First-principles data

## Zr2HfGeO8 (I-4)
DFT-PBEsol results
excess enthalpy over a mechanical mixture of I41/a ZrGeO4 and I41/a ZrHfO4: -11.19 meV atom⁻¹